Crystal  Symmetry  Case  Functional  Net spin on the atom (in its Voronoi cell) [electrons]  Net s spin on the atom (in its PAW sphere) [electrons]  Net p spin on the atom (in its PAW sphere) [electrons]  Net d spin on the atom (in its PAW sphere) [electrons]
4H-SiC  P63mc  As on Si's site next to Sc on Si's site, 4H polytype, charge +1, spin 1/2, on the hexagonal site of Si and the quasi-cubic site of Si, about Cs symmetry, nucleus: Si with 4 C at 1.86 to 1.88 Å, 1.86 Å from the atom with the most spin, mean of 2 alike  HSE06  0.001  -0.003  -0.007  0.009